Simulation summary

## α-cristobalite SiO₂(101) at a surface fluorine density of 4.9 nm⁻², ligand transfer F* + Zn(CH3)2 → CH3* + ZnF(CH3), which hands CH3 to a top Si atom (originally bonded to 3 O and 1 F), in-plane supercell area: 1.63 nm2
HSE06-D3(BJ)//r2SCAN+rVV10 results
remark: not checked against measurements
adsorption energy E_ads prior to reaction, with negative values for exothermic adsorption: -0.37 eV
ΔE (separated reactants → separated products): 0.20 eV
final-state energy before desorption, relative to the separated reactants: -0.27 eV
desorption energy of the product molecule: 0.47 eV

## Si(100) 2×1 with both atoms of every dimer bearing one Cl, etch step (*Si)2(*SiCl)Si• + HBr(g) → (*Si)2(*SiCl)SiBr + H(g) (the dangling bond taking Br from HBr), in-plane supercell area: 1.18 nm2
HSE06-D3(BJ)//r2SCAN+rVV10 results
remark: not checked against measurements
adsorption energy E_ads prior to reaction, with negative values for exothermic adsorption: -0.32 eV
ΔE (separated reactants → separated products): 0.21 eV
final-state energy before desorption, relative to the separated reactants: 0.19 eV
desorption energy of the product molecule: 0.03 eV